When interstitial hydrogen (Hᵢ) diffusion in tungsten hemicarbide [P3̄1m] is calculated with RPBE on rescaled r2SCAN geometries (remark: not checked against measurements; reaching this path from the most stable site may cost more), the diffusion barrier in the (001) plane without zero-point correction is 0.34 eV and the E_m in the (001) plane (incl. r2SCAN ZPE) is 0.43 eV. When interstitial hydrogen (Hᵢ) diffusion in titanium diboride [P6/mmm] is calculated with r2SCAN+rVV10 on rescaled r2SCAN geometries (remark: not checked against measurements), the diffusion barrier in the (001) plane without zero-point correction is 0.53 eV and the E_m in the (001) plane (incl. r2SCAN ZPE) is 0.51 eV. When H migration by the interstitial mechanism in Ta2C [P-3m1] is calculated with r2SCAN+rVV10 on rescaled r2SCAN geometries (remark: not checked against measurements), the diffusion barrier in the (001) plane without zero-point correction is 0.48 eV and the E_m in the (001) plane (incl. r2SCAN ZPE) is 0.46 eV. When interstitial chlorine (Clᵢ) diffusion in tantalum heminitride [P3̄1m] (stable configuration: substitutional Cl on the N sublattice plus the ejected N atom) is calculated with DFT-r2SCAN (remark: not checked against measurements; the lowest interstitial has a host atom off its site, which may take a high barrier to reach; the small cell strains the saddle, raising its energy; reaching this path from the most stable site may cost more), the diffusion barrier in the (001) plane without zero-point correction is 0.55 eV and the ZPE-corrected diffusion barrier in the (001) plane is 0.54 eV. We ran PBEsol on rescaled r2SCAN geometries on interstitial hydrogen (Hᵢ) diffusion in Ta₂AlC [P6₃/mmc] (remark: not checked against measurements) and found that its diffusion barrier in the (001) plane without zero-point correction is 0.50 eV and its E_m in the (001) plane (incl. r2SCAN ZPE) is 0.51 eV.